Calculated properties

| Crystal | Symmetry | Case | Method | Remark | Result |
|---|---|---|---|---|---|
| Ir7 Rh3(110) slab | C2/m | 11.0 Å thick layer | optB86b-vdW | - | mean density of states in a window of roughly ±0.2 eV centred on E_F 1.237 states/eV per atom |
| Ga2 In3 Mg4 | C2/m | - | PBEsol | - | mean density of states in a window of roughly ±0.2 eV centred on E_F 0.411 states/eV per atom |
| Fe1 V2 | P3̄m1 | - | LDA | - | mean density of states in a window of roughly ±0.2 eV centred on E_F 0.633 states/eV per atom |
| Sc2Hf3N4 | P-3m1 | (10-11) surface, 10.8 Å film | rev-vdW-DF2 | - | mean density of states in a window of roughly ±0.2 eV centred on E_F 0.346 states/eV per atom |
| Sb1 Se2 | R3̄m | ultrathin sheet, 4-layer stack | rVV10 | - | mean density of states in a window of roughly ±0.2 eV centred on E_F 0.710 states/eV per atom |
| Ga1 Ge2 Sb1(110) slab | I4̄2d | 8.4 Å thick layer | LDA | - | mean density of states in a window of roughly ±0.2 eV centred on E_F 0.177 states/eV per atom |
| L12 PtCu₃(111) slab | - | 4.2 Å thick layer | r²SCAN | doubtful | mean density of states in a window of roughly ±0.2 eV centred on E_F 0.413 states/eV per atom |
| Cu2 Ni7(101̄0) slab | P6̄2m | 11.7 Å thick layer | r²SCAN | - | mean density of states in a window of roughly ±0.2 eV centred on E_F 0.932 states/eV per atom; spin polarization around the Fermi energy -67.16 %; maximum spin magnetic moment on a single atom 0.817 μ_B |
| Cu1 Pt1 Ta1 Zn1 | F4̄3m | - | LDA | - | mean density of states in a window of roughly ±0.2 eV centred on E_F 0.334 states/eV per atom; average electron speed at the Fermi level 2.851 10⁵ m/s |
| CoPtGe4 | R-3m | (11-20) surface, 8.1 Å film | HSE06 | - | mean density of states in a window of roughly ±0.2 eV centred on E_F 0.372 states/eV per atom |
| In1 Sn2 Y2(100) slab | P4/mbm | 3.9 Å thick layer | r2SCAN+D3(BJ)-ATM | doubtful | mean density of states in a window of roughly ±0.2 eV centred on E_F 0.887 states/eV per atom |
| Co1 Ge1 Si1 Ti1(100) slab | Pmn2₁ | 5.7 Å thick layer | v2-sregTM | - | mean density of states in a window of roughly ±0.2 eV centred on E_F 0.749 states/eV per atom |
| Co1 Hf1 Ru1 Sc1(110) slab | P4mm | 8.9 Å thick layer | r²SCAN | - | mean density of states in a window of roughly ±0.2 eV centred on E_F 0.636 states/eV per atom; spin polarization around the Fermi energy -11.90 %; maximum spin magnetic moment on a single atom 1.412 μ_B |
| Ba1 Ge2 In4(001) slab | P4₂/mnm | 4.5 Å thick layer | r²SCAN | doubtful | mean density of states in a window of roughly ±0.2 eV centred on E_F 0.277 states/eV per atom |
| Au2 Ge2 Mg1 Sr1(112̄0) slab | P3̄m1 | 11.1 Å thick layer | r2SCAN+SOC | doubtful | mean density of states in a window of roughly ±0.2 eV centred on E_F 0.440 states/eV per atom |
| Ta3Ge2 | P4/mbm | (100) surface, 3.4 Å film | optPBE-vdW | - | mean density of states in a window of roughly ±0.2 eV centred on E_F 1.067 states/eV per atom |
| Ga2 Ti2 Y1(100) slab | I4/mmm | 6.0 Å thick layer | r²SCAN | - | mean density of states in a window of roughly ±0.2 eV centred on E_F 0.838 states/eV per atom; spin polarization around the Fermi energy 22.22 %; maximum spin magnetic moment on a single atom 1.461 μ_B |
| Al5 Nb1 Ni2(100) slab | I4/mmm | 7.9 Å thick layer | PBEsol | - | mean density of states in a window of roughly ±0.2 eV centred on E_F 0.364 states/eV per atom |
| Co2 Ga4 Ir1 Ni1(112̄0) slab | R3̄m | 10.3 Å thick layer | r2SCAN+rVV10 | - | mean density of states in a window of roughly ±0.2 eV centred on E_F 0.357 states/eV per atom; spin polarization around the Fermi energy -7.73 %; maximum spin magnetic moment on a single atom 1.505 μ_B |
| Ni2AuSn4 | R-3m | (11-20) surface, 6.3 Å film | PBEsol | - | mean density of states in a window of roughly ±0.2 eV centred on E_F 0.594 states/eV per atom |
| Ge2 Ni2 Pd1(010) slab | Pm | 12.9 Å thick layer | BLYP | - | mean density of states in a window of roughly ±0.2 eV centred on E_F 0.497 states/eV per atom |
| Al3 Co4 Fe1 | P4/mmm | - | PBEsol | - | mean density of states in a window of roughly ±0.2 eV centred on E_F 0.441 states/eV per atom; spin polarization around the Fermi energy 22.87 %; G_VRH 108.4 GPa; E_VRH 275.0 GPa; elastic stiffness constant C11 293.8 GPa; elastic stiffness constant C12 144.8 GPa |
| Au1 Cu1 Rh2 Sc4(101̄0) slab | R3̄m | 5.3 Å thick layer | r²SCAN | - | mean density of states in a window of roughly ±0.2 eV centred on E_F 0.790 states/eV per atom |
| Al8 Ge1 Ir2(010) slab | C2/m | 14.2 Å thick layer | r²SCAN | - | mean density of states in a window of roughly ±0.2 eV centred on E_F 0.319 states/eV per atom |
| Bi1 La2 Te1(112̄0) slab | R3̄m | 4.6 Å thick layer | r2SCAN+D4 | - | mean density of states in a window of roughly ±0.2 eV centred on E_F 0.758 states/eV per atom |
| Ca1 Cu1 P2 | - | thin (100)-oriented layer, thickness ≈ 10 Å, indices referred to the ordered cell, La substituted for the outermost Ca | r²SCAN | - | mean density of states in a window of roughly ±0.2 eV centred on E_F 0.363 states/eV per atom; spin polarization around the Fermi energy 14.98 %; maximum spin magnetic moment on a single atom 0.065 μ_B |
| Al5 Co4 Ir1 | Cmmm | - | LDA | - | mean density of states in a window of roughly ±0.2 eV centred on E_F 0.462 states/eV per atom |
| Al1 Co1 Ir1 Ti1 | P4mm | - | r²SCAN | - | mean density of states in a window of roughly ±0.2 eV centred on E_F 0.557 states/eV per atom; average electron speed at the Fermi level 2.531 10⁵ m/s |
| In2 Sn1 Ti5(100) slab | I4/mmm | 10.3 Å thick layer | r²SCAN | - | mean density of states in a window of roughly ±0.2 eV centred on E_F 1.043 states/eV per atom |
| Au6 Hf2 Ru1 | C2/m | - | PBEsol | - | mean density of states in a window of roughly ±0.2 eV centred on E_F 0.364 states/eV per atom |
| Mg2 Pd1 Sn2 | I4₁/amd | - | LDA | - | mean density of states in a window of roughly ±0.2 eV centred on E_F 0.250 states/eV per atom |
| CoPd | P-6m2 | - | HSE06 | doubtful: the cells may be in different spin or electronic states, so their differences needn't come from the stated change | mean density of states in a window of roughly ±0.2 eV centred on E_F 0.428 states/eV per atom; spin polarization around the Fermi energy -51.00 % |